DFT results

crystal, symmetry, case, functional, remark, result, experimental value
SnSb7, R3m, -, LDA, without LO-TO splitting, highest-frequency Γ mode without LO–TO splitting 134 cm-1, -
B1 scandium nitride, -, -, PBE, -, electronic density of states near the Fermi level (within about 0.2 eV) 0.021 states/eV per atom, -
Sn2CuAu, P-3m1, +1.5% uniaxial strain along [1-100], PET-MAD-S 1.6 (machine-learned potential), -, energy difference ΔE with respect to the unstrained lattice 0.743 meV/atom; longitudinal stress in uniaxial tension (+) or compression (−) 0.789 GPa, -
cadmium metasilicate, R32, -, MACE-MPA-0 (machine-learned potential), -, E_form -1.94 eV/atom, CdSiO3 (phase not stated): formation enthalpy = -1189 kJ/mol (298 K)
In2GeHfO7, Cm, -, PBEsol, -, V/N 14.0 Å³ per atom, -
Zn3Li, P6_3/mmc, -, r2SCAN, -, unit-cell edge length a 5.434 Å; c lattice constant 4.311 Å; crystallographic density Dx 6.117 g/cm³; mean nearest-neighbour (NN) spacing 2.662 Å, -
GaInLu2O6, P-6m2, -, SevenNet-0 (machine-learned potential), -, shear modulus (VRH average) 61.20 GPa; modulus of elasticity (Hill average) 162.6 GPa; elastic stiffness constant C11 237.8 GPa; elastic stiffness constant C12 128.9 GPa; elastic stiffness constant C13 120.0 GPa; elastic stiffness constant C33 209.3 GPa, -
Sn2LaRbO6, P4/mmm, -, PBE, -, V/N 14.1 Å³ per atom, -